Computed values

tetragonal GeO<sub>2</sub>, interstitial potassium by DFT (r2SCAN) => r<sub>min</sub>(K–O), charge state q = +1 2.14 Å
α-As<sub>2</sub>Se<sub>3</sub>, calcium incorporated on the arsenic sublattice, Wyckoff position 4e, coordinated by 3 Se at 2.42 Å on average by r²SCAN+rVV10 with HSE06 band edges (remark: a further charge may be stable; this method missed its lab check) => lowest stable defect charge state -1 e
theta-Al<sub>2</sub>O<sub>3</sub>, diffusion of the Fe<sub>Al</sub>-V<sub>Al</sub> complex, path: the lowest for long-range travel along one line, charge -3 by hybrid DFT (HSE06) (remark: not checked against measurements) => diffusion barrier 2.49 eV
monoclinic HfO2 (space group P21/c), C on O's site next to La on Hf's site, charge 0, spin 1/2, on the O site with 4 Hf at a mean 2.20 Å, about C1 symmetry, nucleus: Hf with 6 O at 2.02 to 2.21 Å and 1 C at 2.49 Å, 2.49 Å from the atom with the most spin by PBEsol on HSE06 geometries => spin density integrated over the atom's Voronoi cell 0.058 electrons
hexagonal La<sub>2</sub>O<sub>3</sub>, nickel incorporated on the lanthanum sublattice, N↑ − N↓ equivalent to 4 μB at q = +1 and 3 μB at q = 0 by DD-r²SCAN + one-dimensional multiphonon theory with HSE06 coupling (remark: the same atoms are lower as another defect; the host also self-traps holes; from an extrapolated curve; such values missed their lab check badly, and real capture can be far faster) => direct multiphonon hole capture cross-section at room temperature, charge state 0 9e-15 cm²
(0001) face of beta-Si<sub>3</sub>N<sub>4</sub> carrying 6.0 NH<sub>2</sub> sites and 6.0 NH sites per nm², band of the antisymmetric N-H stretch of NH2 bonded to Hf (the higher in wavenumber of 2 such; one mode per cell) at the reacting site before the step N-HfCl(NH2)2* + NH3 → N-Hf(NH2)3* + HCl (earlier: HfCl4 binds at N-H and loses Cl as HCl, then NH3 replaces the grafted group's Cl with NH2, releasing HCl (twice)), A<sub>cell</sub> = 1.5 nm² by DFT (PBEsol) (remark: such values missed their lab check in r2SCAN+rVV10) => harmonic frequency 3499 cm-1
wurtzite GaN, zinc incorporated on the gallium sublattice adjacent to a gallium vacancy, charge -1, spin 3/2, about C1 symmetry, nucleus: Ga with 4 N at 1.93 to 1.95 Å, 3.86 Å from the atom with the most spin by hybrid DFT (HSE06) (remark: the isotropic part lacks core polarization) => gallium-69 hyperfine parameter along the principal axis of weakest coupling -32.4 MHz, middle principal value of A(⁶⁹Ga) by magnitude -33.0 MHz, gallium-69 hyperfine parameter along the principal axis of strongest coupling -33.9 MHz
pre-reactive complex for gas-phase ligand exchange between NbH<sub>3</sub>Cl<sub>2</sub> and BH<sub>3</sub> to form NbH<sub>4</sub>Cl and BH<sub>2</sub>Cl, spin multiplicity 1 by ωB97X-D3(BJ) => d(Nb–Cl) for the bond broken by the reaction 2.31 Å, Mayer bond order of the Nb–Cl bond broken in the reaction 1.07, d(B–H) for the bond broken by the reaction 1.28 Å, Mayer bond order of the B–H bond broken in the reaction 0.64, r(Nb–H) for the bond made in the reaction 1.96 Å, Mayer bond index of the Nb-H bond that the reaction creates 0.33
α-quartz SiO<sub>2</sub>, nitrogen incorporated on the oxygen sublattice adjacent to sulfur incorporated on the oxygen sublattice, most stable geometry for each charge state by DD-r²SCAN (remark: not checked against measurements) => relaxation volume of the defect with charge 0 22.4 Å^3
amorphous In-Ga-Zn oxide (In:Ga:Zn = 4:1:1), In atom (bonded to 6 O; 3.49 Å from the defect) at interstitial H (charge -1; as H on metal; nearest metals In at 1.8 Å, In at 3.1 Å, In at 3.4 Å, In at 3.5 Å and In at 3.5 Å) by HSE06 on r²SCAN geometries (remark: such values missed their lab check, which had only other elements; a learned potential made the glass; usually not the lowest form at this charge) => ¹¹⁵In quadrupolar coupling constant C_Q -208 MHz
reaction Co(acac)2(g) → Co(s) + 9/2 C(s) + 2 CO2(g) + 7/2 CH4(g), acac: acetylacetonate by r²SCAN+rVV10//rev-vdW-DF2 (remark: this method missed its lab check, putting depositions too far uphill) => ΔE<sub>elec</sub> of reaction -2.51 eV, ΔG at 200 °C with each gas at 1 bar -5.58 eV, ΔG at 300 °C with each gas at 1 bar -6.16 eV, ΔG at 400 °C with each gas at 1 bar -6.72 eV
a Si vacancy near the interface of pseudomorphic Ge on Si(001), 3.4 Å into the Si from interface 1, at a site bonded to 4 Si by TASK (remark: one site in one model; a nearby site is lower; a lower state of another sort isn't counted; the defect moves or rebonds away from this site; the same calculation in HSE06 missed its lab check) => Hubbard U of the defect level, U_eff, with q = -1 as the middle charge state 0.06 eV
4H-SiC, carbon on the silicon site adjacent to magnesium incorporated on the silicon sublattice, 4H polytype, charge -1, spin 1/2, on the quasi-cubic site of Si and the quasi-cubic site of Si, about C1 symmetry, nucleus: Si with 4 C at 1.87 to 1.92 Å, 4.29 Å from the atom with the most spin by hybrid DFT (HSE06) => spin density integrated over the atom's Voronoi cell 0.013 electrons, local s-channel spin population (PAW-sphere projection) 0.001 electrons, p-projected spin magnetization within the atom's PAW sphere 0.008 electrons, d-orbital spin population in the atom's PAW sphere 0.002 electrons
pristine (110) surface of rutile SnO<sub>2</sub>, ordered monolayer of the phosphonic acid C6H7O3P (R-PO(OH)2 → RPO3H* + H*, R = phenyl, H* on a surface anion), 3.11 × 10¹⁴ molecules/cm², 2 per cell by optB88-vdW on rev-vdW-DF2 geometries (remark: this kind of calculation missed its lab check; sensitive to the slab's thickness; such changes were mostly too negative; a proton has passed between the heads, so the equation gives their average form) => Φ<sub>coated</sub> − Φ<sub>uncoated</sub> (step in E<sub>vac</sub> at zero band bending) -1.78 eV
amorphous MgSiO3, one Ar atom, at one cell's bottleneck, in a ring of 2 Mg, 4 Si and 6 O atoms, centred 1.75 Å from the nearest atom of the undisturbed glass, closest contact Ar to O 2.41 Å by PBE0-D3(BJ) on r²SCAN+rVV10 geometries (remark: not checked against measurements; a learned potential made the glass) => energy barrier for permeation from the gas phase to the highest saddle point on the most favourable path through the glass 3.38 eV, migration energy E<sub>m</sub> (deepest site to the peak of the lowest-barrier path across the glass) 2.64 eV
gaseous HfMe(OMe), name: methoxo(methyl)hafnium by G0W0@ωB97X-D3(BJ)//ωB97X-D3(BJ) (remark: not checked against measurements) => binding energy of occupied level 7, counted from the highest, with levels of like energy grouped 15.8 eV, binding energy of occupied level 8, counted from the highest, with levels of like energy grouped 21.5 eV, binding energy of occupied level 9, counted from the highest, with levels of like energy grouped 22.2 eV, binding energy of occupied level 10, counted from the highest, with levels of like energy grouped 30.4 eV